formula & case & functional & remark & O 1s binding energy shift without final-state effects, relative to the O average in the defect-free film [eV] & initial-state chemical shift of the O 1s XPS binding energy from the same atom's defect-free value [eV] \\
\hline
amorphous InGaZnO4 of low density (5.24 g/cm³) & O atom (bonded to 1 In and 2 Ga; 2.81 Å from the defect) at an O vacancy holding one H (charge -1; as H on metal; the missing O was bonded to 2 Ga and 1 Zn; nearest metals Ga at 1.8 Å, Ga at 1.9 Å, Zn at 2.4 Å, Zn at 3.1 Å and Zn at 3.3 Å) & DFT (r2SCAN) & not checked against measurements; a learned potential made the glass; metals trap two of the electrons, and in HSE06 such forms are almost never as stable as charge +1; without the cell's charged background, about 0.2 eV higher per unit of positive charge; with the core hole its sign may differ & 0.52 & 0.20 \\
non-crystalline In–Ga–Zn oxide with [In]:[Ga]:[Zn] = 1:3:6 & O atom (bonded to 1 In, 1 Ga and 2 Zn; 1.85 Å from the defect) at interstitial H (charge -1; as a hydroxyl; nearest metals Zn at 2.4 Å, Zn at 2.4 Å, Zn at 2.6 Å, Zn at 2.7 Å and In at 2.7 Å) & DFT (r2SCAN) & not checked against measurements; a learned potential made the glass; it may ionize in a larger cell; metals trap two of the electrons, and in HSE06 such forms are almost never as stable as charge +1; without the cell's charged background, about 0.2 eV higher per unit of positive charge; with the core hole its sign may differ & 0.00 & -0.01 \\
non-crystalline In–Ga–Zn oxide with [In]:[Ga]:[Zn] = 2:1:1 & O atom (bonded to 1 In, 1 Ga and 2 Zn; 3.34 Å from the defect) at an O vacancy holding one H (charge +1; as H on metal; the missing O was bonded to 3 In and 1 Zn; nearest metals Zn at 1.9 Å, In at 2.2 Å, In at 2.4 Å, In at 2.6 Å and In at 3.5 Å) & DFT (r2SCAN) & not checked against measurements; a learned potential made the glass; without the cell's charged background, about 0.2 eV higher per unit of positive charge; with the core hole its sign may differ & 0.37 & 0.03 \\
amorphous In-Ga-Zn oxide (In:Ga:Zn = 4:2:3) & O atom (bonded to 1 In, 2 Ga and 1 Zn; to 1 In and 2 Ga without the defect; 3.91 Å from the defect) at interstitial H (charge +1; as a hydroxyl; nearest metals Zn at 2.5 Å, Zn at 2.7 Å, Zn at 2.8 Å, In at 2.9 Å and Ga at 3.6 Å) & DFT (r2SCAN) & not checked against measurements; a learned potential made the glass; without the cell's charged background, about 0.2 eV higher per unit of positive charge; with the core hole its sign may differ & 0.19 & 0.01 \\
amorphous In-Ga-Zn oxide (In:Ga:Zn = 2:1:2) & O atom (bonded to 1 In, 1 Ga and 2 Zn; 3.12 Å from the defect) at interstitial H (charge -1; as a hydroxyl; nearest metals Ga at 2.5 Å, Ga at 2.6 Å, Zn at 2.7 Å, Zn at 2.7 Å and Zn at 3.0 Å) & DFT (r2SCAN) & not checked against measurements; a learned potential made the glass; it may ionize in a larger cell; metals trap two of the electrons, and in HSE06 such forms are almost never as stable as charge +1; includes a lasting rearrangement of the glass; without the cell's charged background, about 0.2 eV higher per unit of positive charge; with the core hole its sign may differ & 0.06 & -0.14 \\
non-crystalline In–Ga–Zn oxide with [In]:[Ga]:[Zn] = 2:2:1 & O atom (bonded to 3 In and 1 Ga; 2.99 Å from the defect) at interstitial H (charge +1; as a hydroxyl; nearest metals Ga at 2.3 Å, Ga at 2.5 Å, Ga at 2.5 Å, In at 2.6 Å and Zn at 3.0 Å) & DFT (r2SCAN) & not checked against measurements; a learned potential made the glass; without the cell's charged background, about 0.2 eV higher per unit of positive charge; with the core hole its sign may differ & 0.15 & 0.10 \\
non-crystalline In–Ga–Zn oxide with [In]:[Ga]:[Zn] = 1:2:1 & O atom (bonded to 1 In, 2 Ga and 1 Zn; 3.17 Å from the defect) at an O vacancy (charge 0; the missing O was bonded to 1 Ga and 3 Zn; nearest metals Zn at 1.5 Å, Zn at 1.6 Å, Zn at 1.6 Å, Ga at 2.7 Å and In at 3.5 Å) & DFT (r2SCAN) & not checked against measurements; a learned potential made the glass; with the core hole its sign may differ & -0.07 & -0.19 \\
amorphous In-Ga-Zn oxide (In:Ga:Zn = 5:1:6) & O atom (neighbours In at 2.05 Å (which has 5 O), In at 2.15 Å (5 O), In at 2.31 Å (6 O), In at 2.54 Å (6 O); 2.59 Å from the defect) at an O vacancy (charge +2; the missing O was bonded to 3 In and 1 Zn; nearest metals In at 2.4 Å, In at 2.5 Å, Zn at 2.7 Å, In at 2.9 Å and Zn at 3.1 Å) & DFT (r2SCAN) & not checked against measurements; a learned potential made the glass; without the cell's charged background, about 0.2 eV higher per unit of positive charge; with the core hole its sign may differ & 0.71 & 0.54 \\
non-crystalline In–Ga–Zn oxide with [In]:[Ga]:[Zn] = 5:1:3 & O atom (bonded to 3 In and 1 Zn; 3.43 Å from the defect) at an O vacancy holding one H (charge +1; as H on metal; the missing O was bonded to 1 Ga and 2 Zn; nearest metals Ga at 1.9 Å, Zn at 2.0 Å, Zn at 2.3 Å, In at 3.0 Å and Ga at 3.4 Å) & DFT (r2SCAN) & not checked against measurements; a learned potential made the glass; without the cell's charged background, about 0.2 eV higher per unit of positive charge; with the core hole its sign may differ & 0.10 & 0.31 \\
a-InZnO (In:Zn = 1:1) & O atom (bonded to 3 In and 1 Zn; 3.66 Å from the defect) at interstitial H (charge -1; as a hydroxyl; nearest metals Zn at 2.0 Å, In at 2.4 Å, In at 2.7 Å, In at 2.7 Å and In at 3.0 Å) & DFT (r2SCAN) & not checked against measurements; a learned potential made the glass; metals trap two of the electrons, and in HSE06 such forms are almost never as stable as charge +1; without the cell's charged background, about 0.2 eV higher per unit of positive charge; with the core hole its sign may differ & -0.49 & -0.04 \\
non-crystalline In–Ga–Zn oxide with [In]:[Ga]:[Zn] = 3:1:2 & O atom (bonded to 3 In; 3.97 Å from the defect) at interstitial H (charge -1; as H on metal; nearest metals In at 1.8 Å, In at 2.0 Å, In at 2.8 Å, In at 3.0 Å and In at 3.4 Å) & DFT (r2SCAN) & not checked against measurements; a learned potential made the glass; usually not the lowest form at this charge; includes a lasting rearrangement of the glass; without the cell's charged background, about 0.2 eV higher per unit of positive charge; with the core hole its sign may differ & -0.53 & -0.07 \\
non-crystalline In–Ga–Zn oxide with [In]:[Ga]:[Zn] = 2:1:3 & O atom (bonded to 1 In and 3 Zn; 2.69 Å from the defect) at an O vacancy holding one H (charge -1; as H on metal; the missing O was bonded to 2 In and 2 Zn; nearest metals Zn at 1.9 Å, In at 1.9 Å, Zn at 2.3 Å, In at 2.6 Å and Zn at 3.7 Å) & DFT (r2SCAN) & not checked against measurements; a learned potential made the glass; it may ionize in a larger cell; metals trap two of the electrons, and in HSE06 such forms are almost never as stable as charge +1; without the cell's charged background, about 0.2 eV higher per unit of positive charge; with the core hole its sign may differ & 0.53 & 0.39 \\